interstitial O₂ in amorphous In-Ga-O (In:Ga = 2:1), charge -1, as a superoxide ion, with O bonded to Ga at 2.10 Å, Ga at 2.19 Å, and O bonded to In at 2.64 Å | DFT-r2SCAN (remark: a learned potential made the glass) | r(O–O): 1.324 angstrom | highest harmonic LVM wavenumber of the defect in a rigid host: 1164 1/cm | Bader charge averaged over those O atoms: -0.41 e
(O₂)_i in a-InGaZnO₄ (3 K/ps quench), charge -1, as a superoxide ion, with O bonded to Zn at 2.10 Å, and O bonded to In at 2.26 Å | DFT-r2SCAN (remark: a learned potential made the glass) | r(O–O): 1.320 angstrom | highest harmonic LVM wavenumber of the defect in a rigid host: 1177 1/cm | Bader charge averaged over those O atoms: -0.40 e
peroxy linkage formed by self-trapped holes (charge state +2) in an amorphous oxide of In and Ga in the atomic ratio 1:2, charge +2, as a peroxide ion, with O bonded to In at 2.14 Å, In at 2.26 Å, and O bonded to Ga at 1.94 Å, Ga at 2.09 Å | DFT-r2SCAN (remark: a learned potential made the glass) | r(O–O): 1.477 angstrom | highest harmonic LVM wavenumber of the defect in a rigid host: 881 1/cm | Bader charge averaged over those O atoms: -0.70 e
intact O₂ molecule in the interstitial space of amorphous In–Ga–Zn oxide (In/Ga/Zn = 1/3/6), charge 0, O₂ molecule with spin multiplicity 3, neither oxygen atom bound to a metal | DFT-r2SCAN (remark: a learned potential made the glass) | r(O–O): 1.210 angstrom | highest harmonic LVM wavenumber of the defect in a rigid host: 1549 1/cm | Bader charge averaged over those O atoms: -0.06 e
self-trapped-hole peroxide state (q = +2) in a-In-Ga-Zn-O with In:Ga:Zn = 1:1:2, charge +2, as a peroxide ion, with O bonded to Zn at 2.01 Å, Zn at 2.05 Å, and O bonded to Zn at 2.02 Å, Zn at 2.10 Å, Zn at 2.20 Å | DFT-r2SCAN (remark: a learned potential made the glass; the holes would rather be in the valence band) | r(O–O): 1.515 angstrom | highest harmonic LVM wavenumber of the defect in a rigid host: 794 1/cm | Bader charge averaged over those O atoms: -0.70 e
interstitial O₂ in amorphous In-Zn-O (In:Zn = 5:1), charge -2, as a peroxide ion, with O bonded to In at 2.17 Å, In at 2.30 Å, In at 2.36 Å, and O bonded to Zn at 2.13 Å, Zn at 2.14 Å, In at 2.51 Å | DFT-r2SCAN (remark: a learned potential made the glass; in a larger cell the conduction band may take its electrons) | r(O–O): 1.475 angstrom | highest harmonic LVM wavenumber of the defect in a rigid host: 850 1/cm | Bader charge averaged over those O atoms: -0.71 e
intact O₂ molecule in the interstitial space of amorphous In–Ga–Zn oxide (In/Ga/Zn = 5/1/3), charge -2, as a peroxide ion, with O bonded to In at 2.14 Å, In at 2.15 Å, and O bonded to Zn at 1.97 Å, In at 2.27 Å, In at 2.38 Å | DFT-r2SCAN (remark: a learned potential made the glass) | r(O–O): 1.502 angstrom | highest harmonic LVM wavenumber of the defect in a rigid host: 871 1/cm | Bader charge averaged over those O atoms: -0.73 e
interstitial O₂ in amorphous Ga-Zn-O (Ga:Zn = 2:1), charge -2, as a peroxide ion, with O bonded to Ga at 1.99 Å, Ga at 2.14 Å, Zn at 2.17 Å, and O bonded to Ga at 2.07 Å, Zn at 2.19 Å | DFT-r2SCAN (remark: a learned potential made the glass) | r(O–O): 1.495 angstrom | highest harmonic LVM wavenumber of the defect in a rigid host: 849 1/cm | Bader charge averaged over those O atoms: -0.73 e
interstitial O in amorphous In-Zn oxide (In:Zn = 1:2), charge 0, as a peroxide ion, with O bonded to Zn at 2.00 Å, Zn at 2.07 Å, In at 2.24 Å, and O bonded to In at 2.19 Å, In at 2.51 Å | DFT-r2SCAN (remark: a learned potential made the glass) | r(O–O): 1.500 angstrom | highest harmonic LVM wavenumber of the defect in a rigid host: 839 1/cm | Bader charge averaged over those O atoms: -0.72 e
intact O₂ molecule in the interstitial space of amorphous In–Ga–Zn oxide (In/Ga/Zn = 2/1/1), charge 0, as a triplet O2 molecule, with O bonded to no metal, and O bonded to Zn at 2.49 Å | DFT-r2SCAN (remark: a learned potential made the glass) | r(O–O): 1.219 angstrom | highest harmonic LVM wavenumber of the defect in a rigid host: 1482 1/cm | Bader charge averaged over those O atoms: -0.08 e
interstitial O in non-crystalline In-Ga oxide of metal ratio In:Ga = 3:1, charge 0, as a peroxide ion, with O bonded to In at 2.11 Å, In at 2.13 Å, and O bonded to In at 2.12 Å, Ga at 2.14 Å | DFT-r2SCAN (remark: a learned potential made the glass) | r(O–O): 1.461 angstrom | highest harmonic LVM wavenumber of the defect in a rigid host: 934 1/cm | Bader charge averaged over those O atoms: -0.70 e
intact O₂ molecule in the interstitial space of amorphous In–Ga–Zn oxide (In/Ga/Zn = 4/2/3), charge 0, as a triplet O2 molecule, with O bonded to no metal, and O bonded to In at 2.59 Å | DFT-r2SCAN (remark: a learned potential made the glass) | r(O–O): 1.213 angstrom | highest harmonic LVM wavenumber of the defect in a rigid host: 1498 1/cm | Bader charge averaged over those O atoms: -0.08 e
peroxy linkage formed by self-trapped holes (charge state +2) in an amorphous oxide of In and Zn in the atomic ratio 1:3, charge +2, as a peroxide ion, with O bonded to Zn at 2.04 Å, Zn at 2.07 Å, In at 2.56 Å, and O bonded to Zn at 1.95 Å, Zn at 2.19 Å, In at 2.32 Å | DFT-r2SCAN (remark: a learned potential made the glass; the holes would rather be in the valence band) | r(O–O): 1.493 angstrom | highest harmonic LVM wavenumber of the defect in a rigid host: 821 1/cm | Bader charge averaged over those O atoms: -0.70 e
intact O₂ molecule in the interstitial space of amorphous In–Ga–Zn oxide (In/Ga/Zn = 2/1/2), charge -1, as a superoxide ion, with O bonded to Ga at 2.12 Å, and O bonded to Zn at 2.06 Å, Zn at 2.37 Å | DFT-r2SCAN (remark: a learned potential made the glass) | r(O–O): 1.331 angstrom | highest harmonic LVM wavenumber of the defect in a rigid host: 1144 1/cm | Bader charge averaged over those O atoms: -0.40 e
oxygen interstitial defect in amorphous In-Ga-Zn oxide of metal composition In:Ga:Zn = 2:1:3, charge 0, as a peroxide ion, with O bonded to In at 2.09 Å, In at 2.19 Å, and O bonded to In at 2.20 Å, Zn at 2.24 Å | DFT-r2SCAN (remark: a learned potential made the glass) | r(O–O): 1.485 angstrom | highest harmonic LVM wavenumber of the defect in a rigid host: 850 1/cm | Bader charge averaged over those O atoms: -0.71 e
an interstitial O2 molecule in amorphous In-Ga oxide (In:Ga = 1:1), charge -2, as a peroxide ion, with O bonded to Ga at 1.89 Å, and O bonded to In at 2.17 Å, In at 2.23 Å | DFT-r2SCAN (remark: a learned potential made the glass) | r(O–O): 1.490 angstrom | highest harmonic LVM wavenumber of the defect in a rigid host: 874 1/cm | Bader charge averaged over those O atoms: -0.71 e
interstitial O₂ in amorphous In-Zn-O (In:Zn = 1:1), charge -2, as a peroxide ion, with O bonded to In at 2.20 Å, Zn at 2.21 Å, and O bonded to In at 2.17 Å, In at 2.37 Å | DFT-r2SCAN (remark: a learned potential made the glass; in a larger cell the conduction band may take its electrons) | r(O–O): 1.490 angstrom | highest harmonic LVM wavenumber of the defect in a rigid host: 823 1/cm | Bader charge averaged over those O atoms: -0.71 e
an interstitial O2 molecule in amorphous Ga2O3, charge 0, as a triplet O2 molecule, with O bonded to no metal, and O bonded to no metal | DFT-r2SCAN (remark: a learned potential made the glass) | r(O–O): 1.208 angstrom | highest harmonic LVM wavenumber of the defect in a rigid host: 1550 1/cm | Bader charge averaged over those O atoms: -0.05 e
molecule of O₂ occupying an interstice of the amorphous In₂O₃ network, charge 0, O₂ molecule with spin multiplicity 3, neither oxygen atom bound to a metal | DFT-r2SCAN (remark: a learned potential made the glass) | r(O–O): 1.217 angstrom | highest harmonic LVM wavenumber of the defect in a rigid host: 1488 1/cm | Bader charge averaged over those O atoms: -0.08 e
intact O₂ molecule in the interstitial space of amorphous In–Ga–Zn oxide (In/Ga/Zn = 1/4/1), charge -1, as a superoxide ion, with O bonded to Ga at 2.10 Å, In at 2.35 Å, and O bonded to Ga at 2.26 Å, Zn at 2.39 Å | DFT-r2SCAN (remark: a learned potential made the glass) | r(O–O): 1.319 angstrom | highest harmonic LVM wavenumber of the defect in a rigid host: 1174 1/cm | Bader charge averaged over those O atoms: -0.42 e
self-trapped-hole peroxide state (q = +2) in a-In-Ga-Zn-O with In:Ga:Zn = 1:1:4, charge +2, as a peroxide ion, with O bonded to Zn at 1.98 Å, Zn at 2.06 Å, Zn at 2.13 Å, and O bonded to Zn at 2.00 Å | DFT-r2SCAN (remark: a learned potential made the glass; the holes would rather be in the valence band) | r(O–O): 1.518 angstrom | highest harmonic LVM wavenumber of the defect in a rigid host: 794 1/cm | Bader charge averaged over those O atoms: -0.72 e
an interstitial O2 molecule in amorphous In-Zn oxide (In:Zn = 2:1), charge -1, as a superoxide ion, with O bonded to Zn at 2.04 Å, Zn at 2.04 Å, and O bonded to Zn at 2.28 Å | DFT-r2SCAN (remark: a learned potential made the glass; in a larger cell the conduction band may take its electrons) | r(O–O): 1.319 angstrom | highest harmonic LVM wavenumber of the defect in a rigid host: 1194 1/cm | Bader charge averaged over those O atoms: -0.40 e
interstitial O₂ in amorphous Ga-Zn-O (Ga:Zn = 1:5), charge 0, as a triplet O2 molecule, with O bonded to no metal, and O bonded to Zn at 2.38 Å | DFT-r2SCAN (remark: a learned potential made the glass) | r(O–O): 1.217 angstrom | highest harmonic LVM wavenumber of the defect in a rigid host: 1489 1/cm | Bader charge averaged over those O atoms: -0.07 e
an interstitial O2 molecule in amorphous In-Ga-Zn oxide (In:Ga:Zn = 1:2:1), charge -1, as a superoxide ion, with O bonded to In at 2.36 Å, and O bonded to In at 2.27 Å | DFT-r2SCAN (remark: a learned potential made the glass) | r(O–O): 1.325 angstrom | highest harmonic LVM wavenumber of the defect in a rigid host: 1170 1/cm | Bader charge averaged over those O atoms: -0.39 e